* ScCr(BO3)2 (R-3), (2-1-16) surface: r2SCAN meta-GGA E_surf 1.34 J m⁻²
* TmMnSi(201) surface (Pnma, No. 62): r2SCAN meta-GGA E_surf 1.60 J m⁻²